DFT results

When tetragonal ZrO2:Ti (P42/nmc, Ti at 9.38% of cations) (fully relaxed, single Zr29Ti3O64 SQS) is calculated with DFT (PBEsol) (remark: not checked against measurements), the minimum pseudocubic lattice parameter is 5.050 Å, the middle pseudocubic lattice parameter is 5.059 Å and the maximum pseudocubic lattice parameter is 5.196 Å. When tetragonal HfO2:Te (P42/nmc, Te at 12.5% of cations) (fully relaxed, single Hf28Te4O64 SQS) is calculated with DFT (PBEsol) (remark: not checked against measurements; the tetragonal cell is distorted, and is tetragonal only on average), the minimum pseudocubic lattice parameter is 5.100 Å, the middle pseudocubic lattice parameter is 5.127 Å and the maximum pseudocubic lattice parameter is 5.253 Å. We ran DFT-LDA on P42/nmc tetragonal HfO2 containing 9.38% scandium and 9.38% phosphorus on the metal sites (fully relaxed, single Hf26Sc3P3O64 SQS) (remark: not checked against measurements; the tetragonal cell is distorted, and is tetragonal only on average) and found that its minimum pseudocubic lattice parameter is 4.965 Å, its middle pseudocubic lattice parameter is 5.048 Å and its maximum pseudocubic lattice parameter is 5.102 Å. We ran DFT-LDA on antipolar orthorhombic (Pbca) HfO2 with Al on 12.5% of the cation sites and compensating vacancies on 3.12% of the O sites, with the dopants filling adjacent cation planes in turn, normal to the polar phase's b axis (supercell of Hf28Al4O62, σij = 0 for all components) (remark: not checked against measurements) and found that its minimum pseudocubic lattice parameter is 4.898 Å, its middle pseudocubic lattice parameter is 4.968 Å and its maximum pseudocubic lattice parameter is 5.140 Å. We ran r²SCAN+rVV10 on Hf0.5Zr0.5O2 in the tetragonal P42/nmc structure with Ba replacing 3.12% of the cations, charge-balanced by vacancies on 1.56% of the O sites (-2% biaxial strain relative to the polar phase's (001) plane, lowest-energy orientation for this phase, one Zr16Hf15BaO63 SQS cell) (remark: not checked against measurements; the tetragonal cell is distorted, and is tetragonal only on average) and found that its minimum pseudocubic lattice parameter is 4.942 Å, its middle pseudocubic lattice parameter is 5.167 Å and its maximum pseudocubic lattice parameter is 5.196 Å. When lutetium-doped Hf0.5Zr0.5O2, antipolar orthorhombic phase (Pbca), 6.25% of cation sites doped, 1.56% of oxygen sites vacant as compensation (fully relaxed, single Hf15Zr15Lu2O63 SQS) is calculated with r2SCAN meta-GGA (remark: not checked against measurements), the minimum pseudocubic lattice parameter is 5.038 Å, the middle pseudocubic lattice parameter is 5.103 Å and the maximum pseudocubic lattice parameter is 5.256 Å. We ran r2SCAN meta-GGA on tetragonal (P42/nmc) HfO2 with Gd on 6.25% of the cation sites and compensating vacancies on 1.56% of the O sites (clamped to the polar phase's (001) plane at -1% biaxial strain, in its own lowest orientation, one quasi-random Hf30Gd2O63 cell) (remark: not checked against measurements; the tetragonal cell is distorted, and is tetragonal only on average) and found that its minimum pseudocubic lattice parameter is 4.999 Å, its middle pseudocubic lattice parameter is 5.141 Å and its maximum pseudocubic lattice parameter is 5.214 Å. We ran DFT-LDA on monoclinic (P21/c) ZrO2 with N on 3.12% of the anion sites and F on 3.12% of the anion sites (stress-free, Zr32O60N2F2 cell) (remark: not checked against measurements) and found that its minimum pseudocubic lattice parameter is 5.104 Å, its middle pseudocubic lattice parameter is 5.175 Å and its maximum pseudocubic lattice parameter is 5.258 Å. When Al-doped orthorhombic Pbcn HfO2 with 12.5% of cation sites doped and charge-compensating O vacancies on 3.12% of O sites (fully relaxed, single Hf28Al4O62 SQS) is calculated with r2SCAN meta-GGA (remark: not checked against measurements), the minimum pseudocubic lattice parameter is 4.875 Å, the middle pseudocubic lattice parameter is 5.181 Å and the maximum pseudocubic lattice parameter is 5.652 Å. When O-deficient, Gd-doped monoclinic ZrO2 (P21/c), 6.25% of cation sites holding Gd and 1.56% of O sites empty for charge neutrality (+1% biaxial strain relative to the polar phase's (111) plane, lowest-energy orientation for this phase, one Zr30Gd2O63 SQS cell) is calculated with DFT-LDA (remark: not checked against measurements), the minimum pseudocubic lattice parameter is 4.942 Å, the middle pseudocubic lattice parameter is 5.063 Å and the maximum pseudocubic lattice parameter is 5.286 Å. We ran r2SCAN meta-GGA on tetragonal P42/nmc HfO2 co-doped with La on 6.25% of cation sites and F on 3.12% of anion sites (fully relaxed, single Hf30La2O62F2 SQS) (remark: not checked against measurements; the tetragonal cell has distorted in this method) and found that its minimum pseudocubic lattice parameter is 5.118 Å, its middle pseudocubic lattice parameter is 5.121 Å and its maximum pseudocubic lattice parameter is 5.286 Å. We ran r2SCAN meta-GGA on nonpolar orthorhombic Pbcn HfO2 co-doped with 6.25% Al on the cation sublattice and 3.12% F on the anion sublattice (fully relaxed, single Hf30Al2O62F2 SQS) (remark: not checked against measurements) and found that its minimum pseudocubic lattice parameter is 4.882 Å, its middle pseudocubic lattice parameter is 5.192 Å and its maximum pseudocubic lattice parameter is 5.709 Å. We ran DFT-LDA on tetragonal (P42/nmc) ZrO2 with Be on 3.12% of the cation sites and compensating vacancies on 1.56% of the O sites (stress-free, one quasi-random Zr31BeO63 cell) (remark: not checked against measurements) and found that its minimum pseudocubic lattice parameter is 5.029 Å, its middle pseudocubic lattice parameter is 5.029 Å and its maximum pseudocubic lattice parameter is 5.092 Å. When La,F-codoped monoclinic ZrO2 (P21/c) with La on 3.12% of cation sites and F on 1.56% of anion sites (fully relaxed, single Zr31LaO63F SQS) is calculated with r2SCAN meta-GGA (remark: not checked against measurements), the minimum pseudocubic lattice parameter is 5.183 Å, the middle pseudocubic lattice parameter is 5.240 Å and the maximum pseudocubic lattice parameter is 5.351 Å. When monoclinic (P21/c) HfO2 with Al on 6.25% of the cation sites and Nb on 6.25% of the cation sites (clamped to the polar phase's (001) plane at 0% biaxial strain, in its own lowest orientation, one quasi-random Hf28Al2Nb2O64 cell) is calculated with r²SCAN+rVV10 (remark: not checked against measurements), the minimum pseudocubic lattice parameter is 4.979 Å, the middle pseudocubic lattice parameter is 5.218 Å and the maximum pseudocubic lattice parameter is 5.235 Å. When Ti-doped m-ZrO2 (P21/c), 6.25 cat% Ti (-1% biaxial strain relative to the polar phase's (111) plane, lowest-energy orientation for this phase, one Zr30Ti2O64 SQS cell) is calculated with r2SCAN meta-GGA (remark: not checked against measurements; the monoclinic phase is strongly distorted), the minimum pseudocubic lattice parameter is 5.075 Å, the middle pseudocubic lattice parameter is 5.179 Å and the maximum pseudocubic lattice parameter is 5.399 Å. When antipolar orthorhombic (Pbca) Hf0.5Zr0.5O2 with Sc on 6.25% of the cation sites and compensating vacancies on 1.56% of the O sites (clamped to the polar phase's (111) plane at 0% biaxial strain, in its own lowest orientation, one quasi-random Hf15Zr15Sc2O63 cell) is calculated with DFT-LDA (remark: not checked against measurements), the minimum pseudocubic lattice parameter is 4.972 Å, the middle pseudocubic lattice parameter is 5.035 Å and the maximum pseudocubic lattice parameter is 5.182 Å. When monoclinic (P21/c) Hf0.5Zr0.5O2 with C on 12.5% of the cation sites (stress-free, one quasi-random Hf14Zr14C4O64 cell) is calculated with r²SCAN+rVV10 (remark: not checked against measurements), the minimum pseudocubic lattice parameter is 5.128 Å, the middle pseudocubic lattice parameter is 5.182 Å and the maximum pseudocubic lattice parameter is 5.327 Å. When monoclinic (P21/c) ZrO2 with Al on 6.25% of the cation sites, Y on 6.25% of the cation sites and compensating vacancies on 3.12% of the O sites (stress-free, one quasi-random Zr28Al2Y2O62 cell) is calculated with DFT (PBEsol) (remark: not checked against measurements), the minimum pseudocubic lattice parameter is 5.156 Å, the middle pseudocubic lattice parameter is 5.192 Å and the maximum pseudocubic lattice parameter is 5.293 Å. We ran r2SCAN meta-GGA on tetragonal (P42/nmc) ZrO2 with Y on 12.5% of the cation sites and Mo on 6.25% of the cation sites (stress-free, one quasi-random Zr26Y4Mo2O64 cell) (remark: not checked against measurements) and found that its minimum pseudocubic lattice parameter is 5.125 Å, its middle pseudocubic lattice parameter is 5.140 Å and its maximum pseudocubic lattice parameter is 5.242 Å. We ran DFT-LDA on tetragonal (P42/nmc) Hf0.5Zr0.5O2 (clamped to the polar phase's (011) plane at -2% biaxial strain, in its own lowest orientation, one quasi-random Hf16Zr16O64 cell) (remark: not checked against measurements) and found that its minimum pseudocubic lattice parameter is 4.998 Å, its middle pseudocubic lattice parameter is 4.999 Å and its maximum pseudocubic lattice parameter is 5.094 Å. We ran DFT (PBEsol) on lanthanum-doped Hf0.5Zr0.5O2, antipolar orthorhombic phase (Pbca), 6.25% of cation sites doped, 1.56% of oxygen sites vacant as compensation (-3% biaxial strain relative to the polar phase's (111) plane, lowest-energy orientation for this phase, one Hf15Zr15La2O63 SQS cell) (remark: not checked against measurements) and found that its minimum pseudocubic lattice parameter is 4.981 Å, its middle pseudocubic lattice parameter is 5.043 Å and its maximum pseudocubic lattice parameter is 5.207 Å. We ran r²SCAN+rVV10 on yttrium-doped Hf0.5Zr0.5O2, antipolar orthorhombic phase (Pbca), 6.25% of cation sites doped, 1.56% of oxygen sites vacant as compensation (-2% biaxial strain relative to the polar phase's (111) plane, lowest-energy orientation for this phase, one Hf15Zr15Y2O63 SQS cell) (remark: not checked against measurements) and found that its minimum pseudocubic lattice parameter is 4.994 Å, its middle pseudocubic lattice parameter is 5.059 Å and its maximum pseudocubic lattice parameter is 5.214 Å. We ran DFT (PBEsol) on P42/nmc-phase ZrO2 (tetragonal) (pinned to the (101) surface mesh of the polar phase at +3% biaxial strain, own lowest-energy film orientation) (remark: not checked against measurements; the tetragonal cell is distorted, and is tetragonal only on average) and found that its minimum pseudocubic lattice parameter is 5.066 Å, its middle pseudocubic lattice parameter is 5.202 Å and its maximum pseudocubic lattice parameter is 5.204 Å. We ran DFT-LDA on t-Hf0.5Zr0.5O2 (space group P42/nmc) co-doped with 6.25% Y and 3.12% Ge on cation sites plus 1.56% compensating V_O per O site (fully relaxed, single Zr15Hf14Y2GeO63 SQS) (remark: not checked against measurements) and found that its minimum pseudocubic lattice parameter is 5.037 Å, its middle pseudocubic lattice parameter is 5.038 Å and its maximum pseudocubic lattice parameter is 5.084 Å. We ran r2SCAN meta-GGA on monoclinic (P21/c) HfO2 (clamped to the polar phase's (011) plane at -1% biaxial strain, in its own lowest orientation) (remark: not checked against measurements) and found that its minimum pseudocubic lattice parameter is 5.108 Å, its middle pseudocubic lattice parameter is 5.194 Å and its maximum pseudocubic lattice parameter is 5.391 Å. We ran HSE06 hybrid DFT on HfO2 in the tetragonal P42/nmc structure with Sc replacing 12.5% of the cations, charge-balanced by vacancies on 3.12% of the O sites (fully relaxed, single Hf28Sc4O62 SQS) (remark: not checked against measurements; the tetragonal cell is distorted, and is tetragonal only on average) and found that its minimum pseudocubic lattice parameter is 5.074 Å, its middle pseudocubic lattice parameter is 5.074 Å and its maximum pseudocubic lattice parameter is 5.143 Å. When monoclinic (P21/c) Hf0.5Zr0.5O2 with Lu on 12.5% of the cation sites and compensating vacancies on 3.12% of the O sites (stress-free, one quasi-random Hf14Zr14Lu4O62 cell) is calculated with r²SCAN+rVV10 (remark: not checked against measurements), the minimum pseudocubic lattice parameter is 5.165 Å, the middle pseudocubic lattice parameter is 5.197 Å and the maximum pseudocubic lattice parameter is 5.321 Å. When monoclinic (P21/c) HfO2 with Al on 3.12% and Gd on 3.12% of cation sites and compensating vacancies on 1.56% of O sites (fully relaxed, single Hf30AlGdO63 SQS) is calculated with DFT-LDA (remark: not checked against measurements), the minimum pseudocubic lattice parameter is 5.060 Å, the middle pseudocubic lattice parameter is 5.137 Å and the maximum pseudocubic lattice parameter is 5.206 Å. We ran DFT (PBEsol) on Al,F-codoped monoclinic ZrO2 (P21/c) with Al on 12.5% of cation sites and F on 6.25% of anion sites (fully relaxed, single Zr28Al4O60F4 SQS) (remark: not checked against measurements) and found that its minimum pseudocubic lattice parameter is 5.088 Å, its middle pseudocubic lattice parameter is 5.126 Å and its maximum pseudocubic lattice parameter is 5.329 Å. When strontium-doped HfO2, antipolar orthorhombic phase (Pbca), 3.12% of cation sites doped, 1.56% of oxygen sites vacant as compensation (+3% biaxial strain relative to the polar phase's (001) plane, lowest-energy orientation for this phase, one Hf31SrO63 SQS cell) is calculated with r2SCAN meta-GGA (remark: not checked against measurements), the minimum pseudocubic lattice parameter is 4.907 Å, the middle pseudocubic lattice parameter is 5.186 Å and the maximum pseudocubic lattice parameter is 5.417 Å. When monoclinic (P21/c) Hf0.5Zr0.5O2 with N on 3.12% of the anion sites and compensating vacancies on 1.56% of the O sites (clamped to the polar phase's (001) plane at 0% biaxial strain, in its own lowest orientation, one quasi-random Hf16Zr16O61N2 cell) is calculated with DFT-LDA (remark: not checked against measurements), the minimum pseudocubic lattice parameter is 4.999 Å, the middle pseudocubic lattice parameter is 5.194 Å and the maximum pseudocubic lattice parameter is 5.242 Å.